Calculated properties

- Ta2RuAl3 (space group R-3m), on the lattice of Hf2RuAl3: LAK D(E) averaged from about 0.2 eV below to about 0.2 eV above E_F 0.697 states/eV per atom
- Cd4SSe3 (space group Pmn21, no. 31), external pressure of 4.5 GPa: HSE06 calculated band gap 1.87 eV
- brownmillerite-type Sr2In2O5, (100)-plane biaxial strain: -2.4%: HSE06 calculated band gap 2.20 eV
- vacancy-ordered double perovskite Cs2HfBr6 (space group Fm-3m): HSE06+BSE binding energy E_bind of the lowest momentum-direct exciton 1.295 eV, energy of the first bright exciton 3.540 eV, n_BSE(589 nm) 2.077
- C4S6 (space group P21/c, no. 14): HSE06+D3(BJ) ΔH_f 0.23 eV per atom
- HfZrMoCu (space group P4mm, no. 99): r²SCAN basal-plane ρ_e-ph at room temperature 29.31 μΩ-cm, c-axis electron-phonon resistivity at room temperature 28.39 μΩ-cm, electron-phonon coupling strength λ 0.637, mean free path l_e of conduction electrons at room temperature 3.771 nm
- chalcopyrite CuAlTe2, (001)-plane biaxial strain: -1.6%: PBEsol+D3 (remark: without LO-TO splitting) highest phonon wavenumber at q = 0 (without LO–TO splitting) 344 cm⁻¹
- MgAgCu (space group P4/nmm, no. 129): r2SCAN+SOC D(E) averaged from about 0.2 eV below to about 0.2 eV above E_F 0.297 states/eV per atom